First-principles data

A silicon interstitial in zinc-blende aluminum phosphide (+2 charge state, excluding phonon scattering by free carriers) was studied in r²SCAN + T-matrix and Boltzmann transport (remark: this method missed its lab check on dopants that give free carriers; the defect's scattering is probably a little low; rough, as an atom is too loosely held to be harmonic), where its defect density threshold for 10% suppression of κph at room temperature equals 3.3e+18 cm^-3 and its defect density threshold for 50% suppression of κph at room temperature equals 5.1e+19 cm^-3.
Interstitial O in α-Al2O3 (R-3c) (charge 0) was studied in r²SCAN (remark: such values missed their lab check, which had only other elements), where its Al 2p EB(defective) − EB(pristine) in the initial-state picture for an atom 1.8 Å from the defect centre equals 0.21 eV, its Al 2p EB(defective) − EB(pristine) in the initial-state picture for an atom 1.9 Å from the defect centre equals 0.18 eV, its Al 2p EB(defective) − EB(pristine) in the initial-state picture for an atom 2.3 Å from the defect centre equals 0.21 eV, its Al 2p EB(defective) − EB(pristine) in the initial-state picture for an atom 2.5 Å from the defect centre equals 0.18 eV, its Al 2p EB(defective) − EB(pristine) in the initial-state picture for an atom 2.7 Å from the defect centre equals 0.14 eV and its Al 2p EB(defective) − EB(pristine) in the initial-state picture for an atom 2.8 Å from the defect centre equals 0.10 eV.
Within r²SCAN+rVV10, one Kr atom in amorphous SiC:H dielectric whose H atomic fraction is 42% (represented by Si40C44H60) (most favorable site in one cell, center to nearest glass atom 2.82 Å before insertion, shortest contact after insertion 2.84 Å for Kr–H) (remark: not checked against measurements; the glass is a bond-switching model) is found to have an incorporation energy E_inc (free-gas reference, negative means bound) of -0.36 eV and a zero-point energy (ZPE) contribution to the energy of solution of 0.01 eV.
the gas-phase ligand exchange B(CH3)3 + Si2H6 → BH(CH3)2 + CH3SiH2SiH3 was studied in ωB97M-V//ωB97X-D3(BJ) (remark: not checked against measurements), where its H(products) − H(reactants) at 298 K equals 13.1 kJ/mol, its ΔrG(100 °C, 1 bar) equals 4.4 kJ/mol, its ΔrG(200 °C, 1 bar) equals 1.7 kJ/mol, its ΔrG(300 °C, 1 bar) equals -1.1 kJ/mol and its ΔrG(400 °C, 1 bar) equals -3.9 kJ/mol.
A titanium substitutional on zirconium in monoclinic zirconia (No. 14) (charge -2, spin 1, about C1 symmetry, nucleus: Ti with 7 O at 2.15 to 2.35 Å, part of the defect and with the most spin) was studied in PBEsol on HSE06 geometries (remark: transition-metal guests' couplings missed their lab check; the orbital term is left out, and may be large), where its anisotropic HFCC b(⁴⁷Ti) in A∥ = A_iso + 2b equals -2.85 MHz.
NO adsorbed on the N/Ti-terminated TiN(100) surface was studied in optB88-vdW//rev-vdW-DF2 (remark: the same calculation in rev-vdW-DF2 missed its lab check on binding energies), where its ΔG_ads (harmonic approximation, 200 °C, 10 Pa) equals -0.75 eV, its ΔG_ads (harmonic approximation, 300 °C, 10 Pa) equals -0.50 eV and its ΔG_ads (harmonic approximation, 400 °C, 10 Pa) equals -0.24 eV.
Within r²SCAN + dilute-defect thermodynamics, Al3Zr4 (No. 191) (0.2 atomic percent excess zirconium) (remark: this method missed its lab check on diffusion in compounds; a lower path may exist) is found to have an apparent activation energy for diffusion parallel to c by the Al vacancy mechanism at 300 °C, formation and migration energies combined of 7.99 eV, a c-axis effective activation energy for diffusion mediated by Al interstitials at 300 °C, E_f + Em of 6.34 eV and a c-axis effective activation energy for diffusion mediated by Zr interstitials at 300 °C, E_f + Em of 5.13 eV.
An O atom (bonded to 2 In, 1 Ga and 1 Zn; 3.19 Å from the defect) at an O vacancy holding two H (charge 0; as two H on metals; the missing O was bonded to 2 In and 2 Zn; nearest metals In at 2.2 Å, In at 2.2 Å, Zn at 2.6 Å, Zn at 3.1 Å and In at 3.7 Å) in amorphous In-Ga-Zn oxide (In:Ga:Zn = 2:1:2) was studied in r²SCAN (remark: such values missed their lab check; a learned potential made the glass), where its C_Q (e²qQ/h) of ¹⁷O equals -1.82 MHz and its asymmetry parameter of the nuclear quadrupole interaction equals 0.79.